First-principles data

Formula & Symmetry & System & Theory & Remark & Result \\
\hline
the gas-phase dissociative ionization e⁻ + AlCl2(NC4H8) → AlCl2 + NC4H8⁺ (rearranged) + 2 e⁻ & - & ligand: pyrrolidino & PBE0-D3(BJ)//ωB97X-D3(BJ) & not checked against measurements & thermochemical threshold energy at 0 K 9.02 eV \\
parallel bilayer of GaSe-type AlTe on InSe in AbbA CaaC stacking & - & sites lettered from the bottom, anions in capitals, strained to a common lattice & HSE06 on r2SCAN+rVV10 geometries & not checked against measurements & theoretical band gap 1.66 eV \\
bare Ir(111) surface & - & surface Ir atom (bonded to 2 H and 9 Ir; level with the adsorbate-free surface's top heavy atom) beside reacted trisilylamine (split into H3NSi3 (on Ir) and 6 × H (on Ir)), coverage 0.98 per nm² & r2SCAN+rVV10 & other products may be lower & shortest bond length Ir-H 1.88 Å; longest bond length Ir-H 1.89 Å; shortest bond length Ir-Ir 2.68 Å; longest bond length Ir-Ir 2.77 Å \\
monoclinic HfO2 & P21/c & La on Hf's site next to a vacancy of O, charge 0, spin 1/2, on the O site with 3 Hf at a mean 2.08 Å, about C1 symmetry, nucleus: Hf with 6 O at 2.01 to 2.24 Å, 3.57 Å from the atom with the most spin & r2SCAN on HSE06 geometries & hardly checked against measurements for such a metal; the orbital term is left out, and may be large; the isotropic part lacks core polarization & isotropic ¹⁷⁷Hf hyperfine coupling a 111 MHz; axial ¹⁷⁷Hf hyperfine coupling b (A∥ = a + 2b) 12.2 MHz \\
gaseous ZnMe2(PMe3) & - & name: dimethyl(trimethylphosphine)zinc & ωB97X-D3(BJ) & - & Hirshfeld charge on the Zn atom 0.36 e; Hirshfeld charge on each methyl ligand -0.30 e; Hirshfeld charge on the trimethylphosphine ligand 0.23 e \\
bare W(110) surface & - & reaction Ru(dmbd)(CO)3 → Ru(dmbd)(CO)2* + CO* (dissociative adsorption; dmbd = 2,3-dimethylbutadiene), 1.13 nm² cell & RPBE//r2SCAN+rVV10 & not checked against measurements & adsorption energy before reaction (negative if bound) -2.23 eV; reaction energy (from the separated reactants to the product) -2.01 eV \\
bare Co(0001) & - & MoO2Br2 adsorbed, 0.84 nm² cell, gas at 10 Pa & transition-state theory on optB88-vdW//r2SCAN+rVV10 & not checked against measurements; the adsorbed molecule has a nearly broken bond & log10 of the equilibrium fractional coverage by the intact molecule, ignoring reactions (250 °C) 0.0 \\
amorphous InGaZnO_x (In/Ga/Zn molar ratio 1/3/2) & - & Ga atom (bonded to 4 O; 3.32 Å from the defect) at an O vacancy holding two H (charge +2; as one H on metal and a hydroxyl; the missing O was bonded to 2 Ga and 1 Zn; nearest metals Ga at 1.9 Å, Ga at 2.0 Å, Zn at 2.9 Å, Ga at 3.3 Å and Ga at 3.3 Å) & DFT (r2SCAN) & not checked against measurements; a learned potential made the glass; without the cell's charged background, about 0.2 eV higher per unit of positive charge; with the core hole its sign may differ & initial-state Ga 1s binding-energy shift (relative to its element's mean in the defect-free film) -0.01 eV; initial-state Ga 1s binding-energy shift (relative to the same atom without the defect) 0.05 eV \\